DFT results

compound & space group & system & theory & result \\
\hline
Ag1 As1 Ge2 Se6 & C2/c, No. 15 & - & r2SCAN+rVV10 & rms vibrational amplitude of silver along a single axis at T = 0 K 0.059 angstrom; rms vibrational amplitude of germanium along a single axis at T = 0 K 0.044 angstrom; rms vibrational amplitude of arsenic along a single axis at T = 0 K 0.049 angstrom; rms vibrational amplitude of selenium along a single axis at T = 0 K 0.049 angstrom \\
BaIn2O4 & Pnma & electrons & r2SCAN+SOC & S at carrier concentration 1e+18 cm⁻³ and T = 300 K -329 μV/K; S at carrier concentration 1e+19 cm⁻³ and T = 300 K -147 μV/K; S at carrier concentration 1e+20 cm⁻³ and T = 300 K -44 μV/K \\
InSbO4 (indium antimonate) & P21/c, No. 14 & - & DFT-r2SCAN & high-frequency relative permittivity 4.16; ε_ion 7.66; optical refractive index 2.04; birefringence 0.076; normal-incidence reflectance below the band gap 0.117; electronic polarizability volume 8.98 Å³ per formula unit \\
Ba1 C2 Ni1 & Amm2, No. 38 & - & DFT-r2SCAN & average on-site harmonic force constant for barium 88 N/m; average on-site harmonic force constant for nickel 159 N/m; average on-site harmonic force constant for carbon 371 N/m \\